Within r2SCAN+rVV10, a Cd-on-Ge substitution (CdGe) in α-germanium selenide (1/16 substitution) is found to have a lattice constant a of 11.05 Å, a lattice constant b of 3.813 Å, a lattice constant c of 4.529 Å, a mean distance from the doped site to its 3 nearest neighbours of 2.652 Å and a change in volume per atom of 0.214 %.

Within DFT-r2SCAN, a Cu-on-Ag substitution (CuAg) in orthorhombic CaAg2In5 in Immm, #71 (1/6 substitution) is found to have a lattice constant a of 4.340 Å, a lattice constant b of 8.206 Å, a lattice constant c of 10.81 Å, a mean distance from the doped site to its 9 nearest neighbours of 2.919 Å and a change in volume per atom of -1.506 %.

Within r2SCAN+D3(BJ), a N-on-S substitution (NS) (site 6 of 6) in monoclinic HfTiS3Se in Cm, #8 (1/18 substitution) is found to have a lattice constant a of 13.31 Å, a lattice constant b of 3.528 Å, a lattice constant c of 12.28 Å, a mean distance from the doped site to its 3 nearest neighbours of 1.959 Å and a change in volume per atom of -1.372 %.

Within DFT-r2SCAN, rhombohedral magnesium hafnate (MgHfO3) in R-3, #148 is found to have a lattice constant a of 5.303 Å and a lattice constant c of 14.12 Å.

Mo substituting for Pb in galena (PbS) in Fm-3m (1 in 16) was studied in DFT-r2SCAN, where its lattice constant a equals 5.932 Å, its mean distance from the doped site to its 6 nearest neighbours equals 2.621 Å and its change in volume per atom equals -2.068 %.

orthorhombic SrCu2O3 in Pmmn, #59 was studied in DFT-r2SCAN, where its lattice constant a equals 3.927 Å, its lattice constant b equals 11.48 Å and its lattice constant c equals 3.512 Å.

orthorhombic Zn2SSe in Pmc21, #26 was studied in DFT-r2SCAN, where its lattice constant a equals 3.902 Å, its lattice constant b equals 6.769 Å and its lattice constant c equals 12.79 Å.

Within DFT-r2SCAN, a Bi-on-Sb substitution (BiSb) (site 4 of 6) in monoclinic In5GaSb6 in Cm, #8 (1/18 substitution) is found to have a lattice constant a of 15.25 Å, a lattice constant b of 4.589 Å, a lattice constant c of 13.03 Å, a mean distance from the doped site to its 4 nearest neighbours of 2.884 Å and a change in volume per atom of 0.497 %.

Within DFT-r2SCAN, tetragonal Y5SnTe4 in I4/m, #87 is found to have a lattice constant a of 9.802 Å and a lattice constant c of 6.165 Å.

Ni substituting for Pd (site 3 of 3) in Co11Pd3 in P3m1 (16.7% Ni) was studied in DFT-PBEsol, where its lattice constant a equals 2.536 Å, its lattice constant c equals 28.36 Å, its mean distance from the doped site to its 12 nearest neighbours equals 2.494 Å and its change in volume per atom equals -1.443 %.

Within DFT-r2SCAN, a Si-on-As substitution (SiAs) (site 1 of 2) in hexagonal Al3PAs2 in P63mc, #186 (1/16 substitution) is found to have a lattice constant a of 3.953 Å, a lattice constant c of 19.61 Å, a mean distance from the doped site to its 4 nearest neighbours of 2.444 Å and a change in volume per atom of 0.092 %.

Within DFT-r2SCAN, Sr substituting for Ba in Ba3Ru4Ga4 in I-43m (8.33% Sr) is found to have a lattice constant a of 7.906 Å, a mean distance from the doped site to its 8 nearest neighbours of 3.220 Å and a change in volume per atom of -0.388 %.